First-principles data

compound, space group, method, result
Cr2C, Pnnm, DFT-r2SCAN, nearest neighbours (Cr–C) 1.99 Å
hexagonal WSe2, P-6m2, r2SCAN+rVV10, nearest neighbours (W–Se) 2.53 Å
HfTiO4, I-4m2, DFT-r2SCAN, nearest neighbours (Ti–O) 1.97 Å; nearest neighbours (Hf–O) 2.02 Å
monoclinic AgBSe2, C2/c, r2SCAN+rVV10, nearest neighbours (B–Se) 2.07 Å; nearest neighbours (Ag–Se) 2.63 Å
triclinic Hf3CeO8, P1, DFT-r2SCAN, nearest neighbours (Hf–O) 2.02 Å; nearest neighbours (Ce–O) 2.16 Å
Bi2InSe4, R-3m, r2SCAN+rVV10, nearest neighbours (Bi–Se) 2.85 Å; nearest neighbours (In–Se) 2.89 Å
Mg2Ti3O8, P63mc, DFT-r2SCAN, nearest neighbours (Ti–O) 1.91 Å; nearest neighbours (Mg–O) 1.96 Å
triclinic Sr2P4O12·6H2O, P-1, DFT-r2SCAN, nearest neighbours (H–O) 0.97 Å; nearest neighbours (P–O) 1.48 Å; nearest neighbours (Sr–O) 2.51 Å